Crystal & Case & Functional & Remark & Result \\
\hline
clean (-111) face of HfO$_{2}$ in the monoclinic phase & surface O atom (bonded to 2 Hf, and to C of the adsorbate; 0.1 Å above the adsorbate-free surface's top heavy atom) beside reacted hexafluorobutadiene (split into C4F5 (on Hf and O) and F (on Hf)), 0.76 nm⁻² coverage & PBEsol ΔSCF on r²SCAN+rVV10 geometries & its lab check passed, but had no case like this; other products may be lower & O 1s BE (vs. E$_{vac}$ of the adsorbate-free surface, one-point calibration to experiment) 537.67 eV; binding energy offset of the oxygen 1s photoemission peak from the substrate's own peak 2.02 eV \\
α-cristobalite SiO$_{2}$ (101) with silanol number α$_{OH}$ = 4.9 nm⁻² (single silanols) & surface O atom (bonded to H and Si, and to Si of the adsorbate; donating an H bond to O; level with the adsorbate-free surface's top heavy atom) beside intact adsorbed SiCl2, 0.61 nm⁻² coverage & r²SCAN ΔSCF on r²SCAN+rVV10 geometries & its lab check passed, but had no case like this; at best metastable, as a reacted form is lower & O 1s BE (vs. E$_{vac}$ of the adsorbate-free surface, one-point calibration to experiment) 539.53 eV; binding energy offset of the oxygen 1s photoemission peak from the substrate's own peak 1.56 eV; initial-state contribution to the O 1s core-level shift relative to the substrate peak 1.67 eV; final-state (screening) contribution to the O 1s binding energy shift from the substrate line -0.11 eV \\
α-Al$_{2}$O$_{3}$ (0001) (hydroxylated, bridging OH: 15.3 nm⁻²) & surface O atom (bonded to 2 Al, and to Hf of the adsorbate; 0.1 Å below the adsorbate-free surface's top heavy atom; one of 2 alike) beside the adsorbed product of the step O-H* + O-HfCl3* → (O)2HfCl2* + HCl (earlier: HfCl4 binds at O-H and loses Cl as HCl), 0.73 nm⁻² coverage & HSE06 ΔSCF on r²SCAN+rVV10 geometries & its lab check passed, but had no case like this; the product may have lower forms & O 1s BE (vs. E$_{vac}$ of the adsorbate-free surface, one-point calibration to experiment) 534.11 eV; binding energy offset of the oxygen 1s photoemission peak from the substrate's own peak -0.04 eV \\